Q: What does PBEsol give for silicon (Si) [Ia-3]?
A: The energy relative to the diamond structure is 119.9 meV/atom.